DFT results

When ordered Hf₀.₅Zr₀.₅SiO₄ (C222, #21) (+1% uniaxial strain along [100]) is calculated with HSE06@PBE, the calculated minimum direct band gap is 5.498 eV.